According to rSCAN, Ti3NbAl4 (space group Pm) (remark: doubtful: it includes the strain energy of another functional's geometry) has a ΔH_mix relative to TiAl (Pnma) and NbAl (Pnma) of -6.768 meV atom⁻¹.